Simulation summary

Ag2GeO3 (P212121)
functional: DD-r2SCANH with spin-orbit coupling
minimum direct energy gap less the fundamental gap with the dielectric-dependent hybrid DD-r²SCANH: 0.03 eV

ZnMoO4 (P2/c)
functional: DD-r2SCANH with spin-orbit coupling
minimum direct energy gap less the fundamental gap with the dielectric-dependent hybrid DD-r²SCANH: 0.02 eV

RuAsP (P2/m)
functional: DD-r2SCANH with spin-orbit coupling
minimum direct energy gap less the fundamental gap with the dielectric-dependent hybrid DD-r²SCANH: 0.68 eV

Ga4SnS7 (Pmn21)
functional: DD-r2SCANH with spin-orbit coupling
minimum direct energy gap less the fundamental gap with the dielectric-dependent hybrid DD-r²SCANH: 0.16 eV

Cd2Zn2TeSe3 (C2)
functional: DD-r2SCANH with spin-orbit coupling
minimum direct energy gap less the fundamental gap with the dielectric-dependent hybrid DD-r²SCANH: 0.00 eV

chalcopyrite-type CuPN<sub>2</sub>
functional: DD-r2SCANH with spin-orbit coupling
minimum direct energy gap less the fundamental gap with the dielectric-dependent hybrid DD-r²SCANH: 0.28 eV

wurtzite AlN (P6<sub>3</sub>mc)
functional: DD-r2SCANH
minimum direct energy gap less the fundamental gap with the dielectric-dependent hybrid DD-r²SCANH: 0.00 eV

BeZnGe<sub>2</sub>N<sub>4</sub> (Pc)
functional: DD-r2SCANH with spin-orbit coupling
minimum direct energy gap less the fundamental gap with the dielectric-dependent hybrid DD-r²SCANH: 0.00 eV

Al<sub>2</sub>TeS<sub>2</sub> (I4<sub>1</sub>md)
functional: DD-r2SCANH with spin-orbit coupling
minimum direct energy gap less the fundamental gap with the dielectric-dependent hybrid DD-r²SCANH: 0.08 eV

CaZrB<sub>2</sub>O<sub>6</sub> (R-3)
functional: DD-r2SCANH with spin-orbit coupling
minimum direct energy gap less the fundamental gap with the dielectric-dependent hybrid DD-r²SCANH: 0.00 eV